DFT results

A Cl dopant on an O site (Cl_O) in scheelite-type scandium orthovanadate (I4_1/a) (under the most favorable growth conditions for the defect) was studied in r2SCAN with HSE06 band edges, where its defect formation enthalpy with the Fermi energy at midgap equals 1.25 eV. Sr on the La site (Sr_La) in tetragonal strontium lanthanum gallate (I4mm) (under the most favorable growth conditions for the defect) was studied in r2SCAN with HSE06 band edges, where its defect formation enthalpy with the Fermi energy at midgap equals -0.55 eV.